First-principles data

We ran r2SCAN, against HSE06's band edges on silver replacing cadmium (AgCd) in GaCdON (Pca2₁) and found that its EA − EV is 1.08 eV, its depth of the defect's deepest level from the nearer band edge is 0.58 eV, its defect luminescence band maximum is 0.07 eV and its classical carrier capture barrier ΔEb is 0.00 eV. When an oxygen interstitial defect (Oᵢ) in BiSbTe₃ (R3m) is calculated with r2SCAN+rVV10, against HSE06's band edges, the EA − EV is 0.14 eV and the depth of the defect's deepest level from the nearer band edge is 0.14 eV. We ran r2SCAN+rVV10, against HSE06's band edges on an oxygen interstitial defect (Oᵢ) in Zn₂MgTe₃ (Cc) and found that its EA − EV is 1.26 eV and its depth of the defect's deepest level from the nearer band edge is 1.26 eV. We ran r2SCAN, against HSE06's band edges on titanium replacing molybdenum (TiMo) in Mo₂Ba₃O₉ (R3̄c) and found that its EA − EV is 1.76 eV and its depth of the defect's deepest level from the nearer band edge is 1.76 eV. When a nitrogen interstitial defect (Nᵢ) in BeMgTe₂ (I4̄2d) is calculated with r2SCAN+rVV10, against HSE06's band edges, the EA − EV is 1.12 eV. When barium replacing thulium (BaTm) in Tm₂S₃ (P2₁/m) is calculated with r2SCAN, against HSE06's band edges (remark: 4f levels left out), the EA − EV is 0.21 eV and the depth of the defect's deepest level from the nearer band edge is 0.21 eV. We ran r2SCAN, against HSE06's band edges on arsenic replacing molybdenum (AsMo) in Mo₃Al₂O₁₂ (Pbcn) and found that its EA − EV is 2.12 eV and its depth of the defect's deepest level from the nearer band edge is 2.12 eV. We ran r2SCAN+rVV10, against HSE06's band edges on sodium replacing magnesium (NaMg) in Cd₃MgS₄ (P4̄3m) and found that its EA − EV is 0.62 eV, its depth of the defect's deepest level from the nearer band edge is 0.62 eV, its defect luminescence band maximum is 1.62 eV and its classical carrier capture barrier ΔEb is 1.44 eV. We ran a hydrogen-like model (on r2SCAN's band mass) on interstitial F in Sn2GeSi (I-42d) (remark: a hydrogen-like estimate) and found that its EA − EV is 0.02 eV and its depth of the defect's deepest level from the nearer band edge is 0.02 eV. When yttrium replacing hafnium (YHf) in HfSr₂O₄ (P4₂/ncm) is calculated with r2SCAN, against HSE06's band edges, the EA − EV is 1.21 eV and the depth of the defect's deepest level from the nearer band edge is 1.21 eV. When interstitial N in wurtzite ZnS (P63mc) is calculated with r2SCAN, against HSE06's band edges, the EA − EV is 1.89 eV and the depth of the defect's deepest level from the nearer band edge is 1.55 eV. We ran r2SCAN, against HSE06's band edges on calcium replacing aluminum (CaAl) in AlGa₃N₄ (Pm) and found that its EA − EV is 0.90 eV and its depth of the defect's deepest level from the nearer band edge is 0.90 eV. When Ge on P's site in PNF2 (Cmc21) is calculated with r2SCAN+rVV10, against HSE06's band edges, the EA − EV is 2.84 eV, the depth of the defect's deepest level from the nearer band edge is 2.84 eV, the defect luminescence band maximum is 3.71 eV and the classical carrier capture barrier ΔEb is 3.08 eV. When an oxygen interstitial defect (Oᵢ) in Cu₃PSe₄ (Pmn2₁) is calculated with r2SCAN, against HSE06's band edges, the EA − EV is 0.67 eV and the depth of the defect's deepest level from the nearer band edge is 0.40 eV. When a fluorine interstitial defect (Fᵢ) in Ge₂TeSe (Pm) is calculated with a hydrogen-like model (on r2SCAN+rVV10's band mass) (remark: a hydrogen-like estimate), the EA − EV is 0.00 eV and the depth of the defect's deepest level from the nearer band edge is 0.00 eV. We ran a hydrogen-like model (on r2SCAN+rVV10's band mass) on rubidium replacing strontium (RbSr) in Bi₂Sr₄O (I4mm) (remark: a hydrogen-like estimate) and found that its EA − EV is 0.01 eV and its depth of the defect's deepest level from the nearer band edge is 0.01 eV. We ran r2SCAN, against HSE06's band edges on iron replacing aluminum (FeAl) in Al₃InAs₄ (P4̄3m) and found that its EA − EV is 1.02 eV, its depth of the defect's deepest level from the nearer band edge is 1.02 eV, its defect luminescence band maximum is 1.01 eV and its classical carrier capture barrier ΔEb is 1.81 eV. We ran r2SCAN+rVV10, against HSE06's band edges on gold replacing magnesium (AuMg) in CdMg₄Se₅ (P3m1) and found that its EA − EV is 1.13 eV and its depth of the defect's deepest level from the nearer band edge is 1.13 eV. When silver replacing germanium (AgGe) in GeAs₂Se₄ (R3̄m) is calculated with a hydrogen-like model (on r2SCAN+rVV10's band mass) (remark: a hydrogen-like estimate), the EA − EV is 0.00 eV and the depth of the defect's deepest level from the nearer band edge is 0.00 eV. When a fluorine interstitial defect (Fᵢ) in kawazulite (Bi₂Te₂Se) is calculated with a hydrogen-like model (on r2SCAN+rVV10's band mass) (remark: a hydrogen-like estimate), the EA − EV is 0.00 eV and the depth of the defect's deepest level from the nearer band edge is 0.00 eV. When lanthanum replacing hafnium (LaHf) in HfC₂N₄ (Pbcn) is calculated with r2SCAN, against HSE06's band edges, the EA − EV is 0.73 eV, the depth of the defect's deepest level from the nearer band edge is 0.73 eV, the defect luminescence band maximum is 2.40 eV and the classical carrier capture barrier ΔEb is 1.97 eV. We ran r2SCAN+rVV10, against HSE06's band edges on a nitrogen interstitial defect (Nᵢ) in GaAgTeSe (I2₁2₁2₁) and found that its EA − EV is 1.14 eV. We ran r2SCAN+rVV10, against HSE06's band edges on phosphorus replacing selenium (PSe) in 4H-GaSe and found that its EA − EV is 0.09 eV and its depth of the defect's deepest level from the nearer band edge is 0.09 eV. We ran r2SCAN, against HSE06's band edges on a sulfur interstitial defect (Sᵢ) in AlGaAsP (R3m) and found that its EA − EV is 1.96 eV and its depth of the defect's deepest level from the nearer band edge is 0.14 eV. We ran a hydrogen-like model (on r2SCAN+rVV10's band mass) on Mg on In's site in Ag2In2Se3S (C2) (remark: a hydrogen-like estimate) and found that its EA − EV is 0.04 eV and its depth of the defect's deepest level from the nearer band edge is 0.04 eV. We ran a hydrogen-like model (on r2SCAN's band mass) on lithium replacing zinc (LiZn) in ZnCu₂SiTe₂Se₂ (C2) (remark: a hydrogen-like estimate) and found that its EA − EV is 0.05 eV and its depth of the defect's deepest level from the nearer band edge is 0.05 eV. We ran r2SCAN+rVV10, against HSE06's band edges on calcium replacing indium (CaIn) in InAs and found that its EA − EV is 0.05 eV and its depth of the defect's deepest level from the nearer band edge is 0.05 eV. When boron replacing silicon (BSi) in Ag₂SiSe₃ (Cmc2₁) is calculated with r2SCAN+rVV10, against HSE06's band edges, the EA − EV is 0.12 eV and the depth of the defect's deepest level from the nearer band edge is 0.12 eV. When silver replacing magnesium (AgMg) in ZnCd₂MgSe₄ (I4̄) is calculated with r2SCAN+rVV10, against HSE06's band edges, the EA − EV is 0.95 eV and the depth of the defect's deepest level from the nearer band edge is 0.95 eV. We ran r2SCAN, against HSE06's band edges on lanthanum replacing zirconium (LaZr) in ZrMgO₃ (R3c) and found that its EA − EV is 1.48 eV and its depth of the defect's deepest level from the nearer band edge is 1.48 eV. When tin replacing antimony (SnSb) in wurtzite InSb is calculated with a hydrogen-like model (on r2SCAN+rVV10's band mass) (remark: a hydrogen-like estimate), the EA − EV is 0.03 eV and the depth of the defect's deepest level from the nearer band edge is 0.03 eV. When Pb on Sb's site in CuAu-ordered InGaSb2 (P-4m2) is calculated with r2SCAN+rVV10, against HSE06's band edges, the EA − EV is 0.15 eV and the depth of the defect's deepest level from the nearer band edge is 0.15 eV.